Simulation summary

dissociation of adsorbed CH3CH2CH2 into adsorbed CH3CHCH2 and H on the Co/Si-terminated CoSi2(110) surface
functional: RPBE//rev-vdW-DF2
activation barrier from the adsorbed reactant: 0.78 eV

Hf0.5Zr0.5O2:Pr (Pca2₁, 6.25% cation-site substitution, 1.56% of O sites vacant for charge balance), stress-free, one quasi-random Hf15Zr15Pr2O63 cell, uniform polarization reversal with the polar and spacer layers swapping roles
functional: HSE06 on r²SCAN+rVV10 geometries
remark: the band's highest image may be no saddle; another path to the same state is lower; 4f levels left out
calculated band gap (at the transition state): 4.96 eV

β-ZrF4(100) bearing one additional ZrF4 unit, ligand transfer F* + AlCl(CH3)2 → CH3* + AlFCl(CH3), which hands CH3 to the added Zr atom (originally bonded to 6 F), 1.54 nm² cell
functional: r²SCAN+rVV10
zero-point correction to the activation barrier (from the adsorbed state): 0.02 eV
zero-point correction to the transition-state energy (relative to the separated reactants): 0.07 eV
zero-point correction to the adsorption energy before reaction: 0.06 eV

adlayer of atomic Al on Al-terminated D023-ZrAl3(110), 1.47 nm² cell
functional: RPBE//rev-vdW-DF2
remark: not checked against measurements
mean formation energy per adsorbate (0.7 per nm², against Al(s)): 0.00 eV
mean formation energy per adsorbate (2.0 per nm², against Al(s)): 0.00 eV
mean formation energy per adsorbate (16.3 per nm², against Al(s)): -0.01 eV

clean monoclinic ZrO2(-111) slab, C atom (bonded to 2 H, C and Ga, and to Zr of the surface) of intact adsorbed GaEt3, coverage 0.75 per nm²
functional: r²SCAN on r²SCAN+rVV10 geometries
Bader charge of C (ground state): -0.35 e
Bader charge of C (with the core hole, counting its charge): -1.18 e
adsorbate's gain of Bader electrons with the core hole (which overstates the charge transfer): 0.16

reaction Ru(cymene)(chd)* + O* → Ru(chd)* + cyclo[C(CH(CH3)2)CHCHC(CH3)(O)CHCH]* on Ru(10-11), chd: 1,3-cyclohexadiene, cymene: p-cymene
functional: harmonic transition-state theory on rev-vdW-DF2
remark: this method missed its lab check on barriers; the path may rise further; only an estimate, as no saddle converged
log10 of the forward rate constant in s⁻¹ (200 °C, per site at unit coverages): -5.0
log10 of the forward rate constant in s⁻¹ (300 °C, per site at unit coverages): -1.8
log10 of the forward rate constant in s⁻¹ (400 °C, per site at unit coverages): 0.4

IGZO in P2/m, (F_i + Li_Zn) complex, with its cations ordered, net spin 2 μB at charge 0 and 1 μB at charge -1
functional: HISS
remark: the same atoms are lower as another defect; from an extrapolated curve; such barriers missed their lab check, and real ones can be far lower
classical capture barrier from the configuration-coordinate curves (electron capture at charge 0): 0.09 eV
classical capture barrier from the configuration-coordinate curves (hole capture at charge -1): 0.00 eV

bare wurtzite ZnO(10-10), reaction H2O → OH* + H* (dissociative adsorption), 1.34 nm² cell
functional: rev-vdW-DF2//r²SCAN+rVV10
remark: r2SCAN+rVV10 missed its lab check on barriers; a higher saddle may lie on the way; a lower path may exist
activation barrier (from the adsorbed state): 0.57 eV
transition-state energy (relative to the separated reactants): -0.58 eV
reverse barrier: 0.57 eV

iridium monosilicide in Pnma, point defect Ag_i
functional: optB86b-vdW on r²SCAN geometries
remark: not checked against measurements; it pushes an atom of Ir off its site
solution energy (against bulk Ag): 2.68 eV

NH3 on Ir(111) precovered with C5HF6O2 (hfac) at 1.9 per nm², 1.61 nm² cell, hfac: hexafluoroacetylacetonate
functional: rev-vdW-DF2
remark: this method missed its lab check on clean surfaces; the clean surface's cell may differ in width
change in adsorption energy from the clean surface (positive if weaker): -0.19 eV

Cl(ads) on NbSi2(10-12) (Si termination, SiCl precoverage 3.9 nm⁻²), 1.53 nm² cell
functional: RPBE//rev-vdW-DF2
remark: the same calculation in rev-vdW-DF2 missed its lab check on clean surfaces
adsorption energy (negative if bound): -2.77 eV
change in adsorption energy from the clean surface (positive if weaker): 0.46 eV

reaction Al(CH3CH(CH2)CH3)(hfac)* → Al(CH3CH(CH2)CH3)* + hfac* on Al/Cu-terminated θ-CuAl2(101), hfac: hexafluoroacetylacetonate
functional: harmonic transition-state theory on rev-vdW-DF2
remark: this method missed its lab check on barriers; the saddle has no imaginary mode on a rigid slab
log10 of the forward rate constant in s⁻¹ (200 °C): -0.4
log10 of the forward rate constant in s⁻¹ (300 °C): 2.0
log10 of the forward rate constant in s⁻¹ (400 °C): 3.8

copper in Fm-3m, in tension along [211], other stresses relaxed
functional: PBEsol
remark: past the first instability in r2SCAN
true tensile stress (at 10% tensile strain): 12.4 GPa
true tensile stress (at 12.5% tensile strain): 13.9 GPa
true tensile stress (at 15% tensile strain): 14.8 GPa
true tensile stress (at 17.5% tensile strain): 15.3 GPa
true tensile stress (at 20% tensile strain): 15.4 GPa
true tensile stress (at 22.5% tensile strain): 15.2 GPa

m-hafnia, point defect Br_O, charge -1, on the O site with 3 Hf at 2.04 to 2.14 Å, atom: Hf with 6 O at 2.12 to 2.32 Å and 1 Br at 2.49 Å, 2.5 Å from the defect
functional: r2SCAN
Bader charge of Hf (ground state): 2.15 e
change in the Bader charge of Hf (from the perfect crystal): -0.50 e

Ge(100)-(2×1), with one SH and one H on each dimer, and every SH on the same side of the row, surface S atom (bonded to Ge, and to Mo of the adsorbate; 0.1 Å above the adsorbate-free surface's top heavy atom) beside the adsorbed product of the step S-H* + MoO2Cl2 → S-MoO2Cl* + HCl, coverage 0.78 per nm²
functional: PBEsol ΔSCF on r²SCAN+rVV10 geometries
remark: its lab check passed, but had no case like this; the product may have lower forms; less sure, as electrons probably drifted into a level that the hole pulls down
core-level S 2p3/2 binding energy (from the vacuum level of the adsorbate-free surface, calibrated to one measured line): 167.05 eV

α-cristobalite SiO2(101) with a surface chlorine density of 4.9 nm⁻², etch step (*O)3SiCl + HF(g) → (*O)2SiClF + *OH (HF breaking the Si-O back bond), 1.63 nm² cell
functional: r²SCAN+rVV10
zero-point correction to the activation barrier (from the adsorbed state): -0.05 eV
zero-point correction to the transition-state energy (relative to the separated reactants): 0.01 eV
zero-point correction to the adsorption energy before reaction: 0.06 eV
zero-point correction to the reaction energy (from the separated reactants to the product): 0.10 eV

amorphous oxide with a metal composition of In:Ga:Zn = 3:2:1, O atom (bonded to 2 In and 1 Ga; 3.17 Å from the defect) at interstitial H (charge +1; as a hydroxyl; nearest metals Ga at 2.2 Å, Ga at 2.4 Å, Zn at 2.5 Å, In at 3.0 Å and In at 3.0 Å)
functional: HSE06 on r²SCAN geometries
remark: such values missed their lab check; a learned potential made the glass
quadrupole coupling C_Q of ¹⁷O: 4.03 MHz

gaseous SiH2F2, name: difluorosilane
functional: binary-encounter-Bethe (BEB) theory on G0W0 levels//ωB97X-D3(BJ)
remark: not checked against measurements
total electron-impact ionization cross section at 200 eV: 4.76 Å²
total electron-impact ionization cross section at 500 eV: 3.03 Å²
total electron-impact ionization cross section at 1000 eV: 1.90 Å²

β-PbF2(111), reaction Pb* + 2 F* + pyridine(g) → Pb vacancy + PbF2(py)(g) (py = pyridine) at a top Pb atom (originally bonded to 7 F), 1.35 nm² cell
functional: r²SCAN+rVV10
remark: not checked against measurements; the vacancy's form may be peculiar to r2SCAN+rVV10
overall reaction energy per atom removed: 1.85 eV

α-gallium nitride, (Mn_Ga + B_Ga) complex, in its lowest form at each charge
functional: HSE06
remark: not checked against measurements
relaxation volume (charge +1, Fermi level at the valence band top): -13.8 Å³
relaxation volume (charge +1, Fermi level at the conduction band bottom): -7.7 Å³
slope of the formation energy with tensile biaxial strain in the (001) plane (charge +1, Fermi level at the valence band top): 198 meV/%
slope of the formation energy with tensile strain under uniaxial stress along [100] (charge +1, Fermi level at the valence band top, minimum over orientations): 22 meV/%
slope of the formation energy with tensile strain under uniaxial stress along [100] (charge +1, Fermi level at the valence band top, maximum over orientations): 100 meV/%

hafnon (hafnium silicate), (F_O + Al_Si) complex, charge -1, spin 1/2, about Cs symmetry, nucleus: O with 1 Si at 1.60 Å and 2 Hf at 2.14 to 2.18 Å, 2.14 Å from the atom with the most spin
functional: HSE06
remark: this charge is never the stable one
principal ¹⁷O hyperfine value (smallest in size): 4.19 MHz
principal ¹⁷O hyperfine value (middle in size): 10.5 MHz
principal ¹⁷O hyperfine value (largest in size): 10.9 MHz
core-polarization part of the isotropic ¹⁷O hyperfine coupling: 0.53 MHz

fluorinated α-Al2O3(0001), with 10.2 F per nm², ligand transfer F* + SiHCl(CH3)2 → H* + SiFCl(CH3)2, which hands H to a top Al atom (originally bonded to 2 O and 2 F), 1.37 nm² cell
functional: transition-state theory on HSE06-D3(BJ)//r²SCAN+rVV10
remark: r2SCAN+rVV10 missed its lab check on barriers; the starting site has a lower form
log10 of the rate of crossing the barrier in s⁻¹ (from the gas at 1 Torr, per free site, 150 °C): -2.9
log10 of the rate of crossing the barrier in s⁻¹ (from the gas at 1 Torr, per free site, 250 °C): -2.3
log10 of the rate of crossing the barrier in s⁻¹ (from the gas at 1 Torr, per free site, 350 °C): -1.9
log10 of the rate constant of crossing the barrier in s⁻¹ (from the adsorbed state, 150 °C): 3.0
log10 of the rate constant of crossing the barrier in s⁻¹ (from the adsorbed state, 250 °C): 4.6
log10 of the rate constant of crossing the barrier in s⁻¹ (from the adsorbed state, 350 °C): 5.7

diamond cubic silicon in Fd-3m, (Te_Si + Pt_Si) complex, net spin 1 μB at charge +1 and 0 μB at charge 0
functional: r2SCAN
remark: the spin is unsure; such values missed their lab check
relaxation energy (charge +1, from the geometry of charge 0): 0.15 eV
Huang Rhys factor (charge +1, from the geometry of charge 0): 11
effective phonon energy (charge +1, along the +1/0 configuration coordinate): 14 meV
relaxation energy (charge 0, from the geometry of charge +1): 0.13 eV
Huang Rhys factor (charge 0, from the geometry of charge +1): 11
effective phonon energy (charge 0, along the +1/0 configuration coordinate): 12 meV

protolysis reaction AlH(CH3)2(g) + (CH3)2NNH2(g) → Al(CH3N(CH3)NH)(CH3)2(g) + H2(g)
functional: ωB97X-D3(BJ)
Al-N distance (new bond in the first product): 1.84 Å
Al-N Mayer bond order (new bond in the first product): 1.35
Hirshfeld charge on the Al in the first product: 0.50 e
H-H distance (new bond in the second product): 0.76 Å
H-H Mayer bond order (new bond in the second product): 1.00